[HSE06] FeGa₃ (iron trigallide) (#136): theoretical direct gap Eg^dir = 1.54 eV, theoretical electronic band gap Eg with SOC included = 0.97 eV